Calculated properties

With PET-MAD-S 1.6 (machine-learned potential), we obtain for AgAu₂Mg₄Rh (R3̄m) a minimum optical phonon frequency ω_min at the Γ point (imaginary modes negative) of 58.22 cm^-1.
With PBEsol, we obtain for the (010) surface of Ti2Se3 (P21/m) (8.8 Å film) a surface energy γ of 0.83 J/m².
Calculations on a (112̄0) slab of Cs₂HgK₂Sb₂ (R3̄m) (d_slab = 6.1 Å) with LDA (remark: doubtful: it includes the strain energy of another functional's geometry) yield a surface energy γ of 0.25 J/m².
Calculations on the (010) surface of Mg2Au3Cu (Cmmm) (6.7 Å film) with r2SCAN yield a density of states N(E) averaged over approximately E_F ± 0.2 eV of 0.369 states/eV per atom.
With PBEsol, we obtain for Gd substituting for Zr in ZrO2 (P42/nmc) (1 in 8) a length of lattice vector a of 3.622 Å, a lattice parameter c of 5.174 Å, an average distance from the impurity site to the 4 nearest atoms of 2.284 Å and a ΔV/V (per-atom volumes) of 2.038 %.
Calculations on a Ta dopant on a W site (Ta(W)) in triclinic copper tungstate (P1̄) (1 out of 4) with PBE0-1/3 (remark: not the ground state) yield a computed highest occupied to lowest unoccupied eigenvalue gap of 2.809 eV, a total spin moment per cell of 3 Bohr magnetons and a maximum spin magnetic moment on a single atom of 0.818 Bohr magnetons.
With PBEsol, we obtain for a Sr dopant on an In site (Sr(In)) in chalcopyrite copper indium telluride (1 out of 8) (remark: doubtful) an energy of substitution of -1.26 eV.
Calculations on Ca₄IrPtRh₂Si₄ (Pm) with r2SCAN yield a mean atomic volume of 19.8 Å³/atom.